{"formula": "chalcopyrite cadmium silicon arsenide", "xc": "DD-RSH-CAM with spin-orbit coupling", "calculated difference between the lowest direct and fundamental band gaps (E_dir − Eg) in DD-RSH-CAM [eV]": 0.00}
{"formula": "tetragonal Ga2LiNaTe4", "sg": "I-4", "xc": "DD-RSH-CAM with spin-orbit coupling", "calculated difference between the lowest direct and fundamental band gaps (E_dir − Eg) in DD-RSH-CAM [eV]": 0.02}